| Crystal | Space group | System | Method | Remark | A$_{iso}$(¹⁷⁷Hf) [MHz] | ¹⁷⁷Hf dipolar HFC A$_{dip}$ (A∥ = A$_{iso}$ + 2A_dip) [MHz] |
|---|---|---|---|---|---|---|
| monoclinic HfO$_{2}$ | P2$_{1}$/c | La$_{\mathrm{Hf}}$–Nb$_{\mathrm{Hf}}$, charge +2, spin 1, about C1 symmetry, nucleus: Hf with 7 O at 2.02 to 2.51 Å, 6.39 Å from the atom with the most spin | PBEsol on HSE06 geometries | the isotropic part lacks core polarization | -6.98 | -0.32 |
| ordered Hf$_{0.5}$Zr$_{0.5}$O$_{2}$ | Pc | Al$_{\mathrm{Hf}}$–N$_{\mathrm{O}}$, polar orthorhombic phase, Hf and Zr in alternate (001) planes, charge -1, spin 1/2, on the O site with 2 Hf and 1 Zr at a mean 2.11 Å, about C1 symmetry, nucleus: Hf with 6 O at 2.02 to 2.32 Å and 1 N at 2.23 Å, 2.23 Å from the atom with the most spin | HSE06 hybrid DFT | this charge is never the stable one; the isotropic part lacks core polarization | -20.4 | -0.70 |